First-principles data

the gas-phase protolysis BBr(NH2)2 + NH3 → B(NH2)3 + HBr / CCSD(T)//ωB97X-D3(BJ) (remark: the same calculation in ωB97M-V missed its lab check on activation energies; its basis overbinds saddles with such heavy atoms, so the barrier is probably too low) / activation enthalpy at 298 K relative to the separated reactants on the singlet surface 24.0 kJ/mol
gas-phase abstraction Rh(MeCp)(chd) + Br → Rh(cyclo[C(CH2)CHCHCHCH])(chd) + HBr, chd: 1,3-cyclohexadiene / PBE0-D3(BJ)//ωB97X-D3(BJ) (remark: the same calculation in ωB97M-V missed its lab check on activation energies; the saddle lies below the separated products) / enthalpy of the doublet transition state relative to the separated reactants at 298 K -27.9 kJ/mol
abstraction reaction CH₃ + Sb(N(CH₃)₂)3 → Sb(CH₃NCH₂)(N(CH₃)₂)2 + CH₄ (gas phase) / PW6B95-D3(BJ)//ωB97X-D3(BJ) (remark: the same calculation in ωB97M-V missed its lab check on activation energies) / enthalpy of the doublet transition state relative to the separated reactants at 298 K 20.1 kJ/mol
gas-phase protolysis Ni(CH2CHCH2)Cp + CH3CH(CH3)OH → Ni(CH3CH(CH3)O)Cp + CH3CHCH2 / PW6B95-D3(BJ)//ωB97X-D3(BJ) (remark: the same calculation in ωB97M-V missed its lab check on activation energies) / ΔH‡(298 K) relative to separated reactants on the triplet surface 60.5 kJ/mol
the gas-phase protolysis Ti(N(CH3)2)3Cp + HCOOH → Ti(N(CH3)2)3(HCOO) + CpH / PW6B95-D3(BJ)//ωB97X-D3(BJ) (remark: the same calculation in ωB97M-V missed its lab check on activation energies; part of the path wasn't followed, so the barrier may be higher) / activation enthalpy at 298 K relative to the separated reactants on the singlet surface 75.9 kJ/mol
gas-phase reaction MoCl₄ + CH₃SH → Mo(CH₃S)Cl₃ + HCl / PBE0-D3(BJ)//ωB97X-D3(BJ) (remark: the same calculation in ωB97M-V missed its lab check on activation energies; the saddle lies below the separated products) / ΔH‡(298 K) relative to separated reactants on the triplet surface 5.8 kJ/mol
homogeneous gas reaction in which SiHCl₃ and SiF₄ swap ligands to yield SiHCl₂F and SiClF₃ / PW6B95-D3(BJ)//ωB97X-D3(BJ) (remark: not checked against measurements) / activation enthalpy at 298 K relative to the separated reactants on the singlet surface 153.2 kJ/mol
the gas-phase protolysis Zr(N(CH3)2)4 + N2H4 → Zr(N(CH3)2)3(NH2NH) + HN(CH3)2 / PBE0-D3(BJ)//ωB97X-D3(BJ) (remark: the same calculation in ωB97M-V missed its lab check on activation energies) / activation enthalpy at 298 K relative to the separated reactants on the singlet surface -20.3 kJ/mol
the gas-phase protolysis Sn(CH3)2I2 + HI → Sn(CH3)I3 + CH4 / PW6B95-D3(BJ)//ωB97X-D3(BJ) (remark: the same calculation in ωB97M-V missed its lab check on activation energies) / activation enthalpy at 298 K relative to the separated reactants on the singlet surface 105.0 kJ/mol
gas-phase reaction CrO₂Cl₂ + H₂O₂ → CrO₂(OOH)Cl + HCl / CCSD(T)//ωB97X-D3(BJ) (remark: the same calculation in ωB97M-V missed its lab check on activation energies; its basis overbinds saddles with such heavy atoms, so the barrier is probably too low) / activation enthalpy at 298 K relative to the separated reactants on the singlet surface 61.4 kJ/mol
homogeneous gas reaction MoO₂Cl₂ + H₂S → MoO(OH)(SH)Cl₂ (addition route) / CCSD(T)//ωB97X-D3(BJ) (remark: not checked against measurements; its basis overbinds saddles with such heavy atoms, so the barrier is probably too low) / activation enthalpy at 298 K relative to the separated reactants on the singlet surface 93.5 kJ/mol
gas-phase protolysis Mo((CH3)3CN)2(N(CH3)2)2 + H2O2 → Mo((CH3)3CN)2(N(CH3)2)(OOH) + HN(CH3)2 / PW6B95-D3(BJ)//ωB97X-D3(BJ) (remark: the same calculation in ωB97M-V missed its lab check on activation energies) / activation enthalpy at 298 K relative to the separated reactants on the singlet surface -6.9 kJ/mol